Calculated properties

| Compound | Symmetry | System | Method | Remark | Bulk modulus [GPa] |
|---|---|---|---|---|---|
| LiHf<sub>2</sub>N<sub>3</sub> | P-3m1, no. 164 | - | BEEF-vdW | - | 143 |
| Tl<sub>2</sub>CdTe<sub>2</sub> | P2<sub>1</sub>/m, no. 11 | - | PET-OMat-S (machine-learned potential) | - | 13 |
| Ti4Mn2Ir4NiPtAl4 | I-42m | - | MACE-MPA-0 (machine-learned potential) | - | 177 |
| NaNbTe2 | P-6m2 | - | HISS+SOC | - | 53 |
| Pb<sub>3</sub>CdSSe<sub>3</sub> | Cm, no. 8 | - | DFT (PBEsol) | - | 57 |
| In<sub>3</sub>Ga<sub>3</sub>P<sub>5</sub>As | P3m1, no. 156 | - | PET-MAD-S 1.6 (machine-learned potential) | - | 68 |
| TiNb<sub>2</sub>Ga<sub>3</sub> | Cmmm, no. 65 | lattice fixed to that of TiV<sub>2</sub>Ga<sub>3</sub> | HSE06 hybrid DFT | - | 237 |
| K2Al2S3Te | C2 | - | DFT (PBEsol) | - | 29 |
| MnPd<sub>2</sub> | Cmcm, no. 63 | - | DFT (PBEsol) | not the ground state | 165 |
| Mo<sub>2</sub>FePt<sub>9</sub> | P4/mmm, no. 123 | - | r2SCAN meta-GGA | - | 260 |
| RbGaP | C2/m, no. 12 | - | r2SCAN meta-GGA | - | 30 |
| KInAs | C2/m | - | MACE-MPA-0 (machine-learned potential) | - | 24 |
| Ru<sub>2</sub>Pt<sub>2</sub>Ni<sub>5</sub> | C2/m, no. 12 | - | MACE-MPA-0 (machine-learned potential) | - | 223 |
| MgPbSnS<sub>3</sub> | P3m1, no. 156 | - | r2SCAN meta-GGA | - | 64 |
| Ti<sub>2</sub>InSi | P4/mmm, no. 123 | lattice fixed to that of Ti<sub>2</sub>InGa | r2SCAN meta-GGA | - | 102 |
| TaCrIr<sub>6</sub> | P4/mmm, no. 123 | - | DFT-LDA | - | 369 |